DFT results

Cs2VF4 (I4/mmm) by r2SCAN+U => mass density 4.85 g/cm³, energy relative to the most stable decomposition products -27 meV/atom
Ca2MnGe2 (Cmcm) by DFT (PBE) => mean atomic volume 22.6 A^3/atom
MgZr2H6 (P-3m1) by DFT (PBE) => E_form -0.44 eV per atom
LaCuSe2 (P21/c) by r2SCAN meta-GGA => modulus of rigidity 33 GPa, elastic modulus (E) 85 GPa
LiUOsO6 (P-31c) by r2SCAN+U => mean atomic volume 11.4 A^3/atom
Y2Pt2Pb (P4/mbm) by DFT (PBE) => mean atomic volume 22.9 A^3/atom
CeB2S (P4/mmm) by DFT (PBE) => modulus of rigidity 41 GPa, elastic modulus (E) 103 GPa
O (Aea2) by r2SCAN+D4 => lattice energy 21.2 kJ mol⁻¹
BaNiAs2 (Cmcm) by r2SCAN meta-GGA => magnetic moment per atom 0.00 μ_B/atom
Ag5Bi3S7 (R3m) by DFT (PBE) => mass density 6.93 g/cm³, energy relative to the most stable decomposition products 50 meV/atom, E_coh 2.94 eV per atom, N(E_F) 0.07 per eV per atom
TiTaP (P-62m) by r2SCAN meta-GGA => mean atomic volume 14.8 A^3/atom
Cs2Tl3I5Br2 (Amm2) by HSE06 hybrid DFT => calculated min. direct gap 1.23 eV
Mn3FeCo8Si4 (Pm-3m) by r2SCAN meta-GGA => magnetic moment per atom 1.31 μ_B/atom
Ni9Ga7 (Immm) by r2SCAN meta-GGA => calculated E_g 0.00 eV
BaCrO4 (I41/amd) by r2SCAN+U => E_form -2.46 eV per atom; vs experimental value: BaCrO4 (Pnma): formation enthalpy = -1428 kJ/mol (298 K)
MgCuAs (Pnma) by HSE06 hybrid DFT => calculated E_g 0.22 eV